First-principles data

HSE06 run on Cs2Ni2As2O3(AsO4)2 (P1) finished: calculated E_gap = 3.24 eV